First-principles data

Crystal  Symmetry  System  Functional  Remark  Calculated energy gap [eV]  measured
IrNi₆Cu₃Ag₂  Immm  -  DFT (PBEsol)  -  0.00  -
Sc₆Zn₅Sn  -  (010)-oriented slab, approx. thickness: 7 Å, orientation: {110} (parent cubic basis), substitution: Lu for outermost Sc  HISS+SOC  -  0.00  -
TiV₃C₂P₂ (11-20)  P3m1  4.6 Å thin film  HSEsol  -  0.00  -
Ge₅Si (001)  P2₁/m  H-terminated 9.7 Å slab  r2SCAN meta-GGA  -  0.95  -
gamma-manganese dioxide (001)  C2/m  6.0 Å thin film  DFT (PBEsol)  not the ground state  0.00  bulk MnO2 (β): band gap = 0.26 eV (thermal gap from intrinsic conduction, intrinsic conductivity vs temperature)
LiCN4H2O  P-1  -  r²SCAN+D4  -  4.63  -
Ca₃Zn₉In₂Ga  Fmm2  -  r2SCAN meta-GGA  -  0.00  -
Sr₂TeBr₂  P-3m1  -  HSE06 hybrid DFT  -  3.73  -
NiAlGe (110)  F-43m  9.9 Å thin film  r2SCAN meta-GGA  -  0.00  -
FePd₅  -  (010)-oriented slab, thickness of about 11 Å, with substitution of the outermost Pd by Ni  HSE03  -  0.00  -
TaSn3S6Se2  Pm  -  HSE06 hybrid DFT  -  0.00  -
Sn₃Ge₂S₅Se₅  Cm  -  HSE06+D3(BJ)  -  0.98  -
LaY2In3  P4/mmm  -  OFR2  -  0.00  -
Co₃CuAl₂  P3m1  -  DFT (PBEsol)  -  0.00  -
Nb₅AlSn₂  I4/mcm  -  HISS  -  0.00  -
ScRhCuSi₂  I-4m2  -  AM05  -  0.00  -
GaAl₂B₂N₅  Imm2  -  LAK  -  3.74  -
LiSnBr3  P21/m  (010) surface, 8.6 Å film  r2SCAN meta-GGA  -  3.42  -
PdCuAl₂ (110)  Fm-3m  6.4 Å thin film  DFT (PBEsol)  -  0.00  -
LaNiCuSi₂  -  (100)-oriented slab, ~8 Å thick, indexed on the ordered crystal's axes, outermost Cu replaced by Ag  HSE06 hybrid DFT  -  0.00  -
Ca₂HfIr₃ (10-10)  P6₃/mmc  4.9 Å thin film  HSE06 hybrid DFT  -  0.00  -
boron phosphide (BP)  Fmm2  -  HSE06 hybrid DFT  -  0.56  BP (adamantine, F-43m): band gap = 2.0 eV (300 K)
Ti₂GeN (11-20)  R-3m  9.0 Å thin film  HSE06 hybrid DFT  -  0.00  -
RbLi₂F₃  I4/mmm  -  r2SCAN meta-GGA  -  8.24  -
MgCd₄S₃Te₂ (100)  I-4m2  6.5 Å thin film  HSE06 hybrid DFT  -  2.03  -
In₂AlF₆ (010)  C2/m  14.5 Å thin film  HSE06 hybrid DFT  -  0.00  -
HfNbCN (11-20)  P3m1  6.2 Å thin film  r²SCAN+SOC  -  0.00  -
CdSiN₂ (110)  I-42d  16.9 Å thin film  HISS+SOC  -  3.41  -
MgSc₂Au₄In  -  (11-20)-oriented slab, approx. thickness: 12 Å, orientation: {110} (parent cubic basis), substitution: Ga for outermost In  DFT (PBEsol)  -  0.00  -
Ca₂OPo  P4/nmm  -  HSE06 hybrid DFT  -  2.55  -
Pb4SnSe2Te3  I4mm  (100) surface, 6.7 Å film  HSE06 hybrid DFT  -  0.51  -
Cs₂PdTe₂  Immm  -  DFT-LDA  -  0.72  -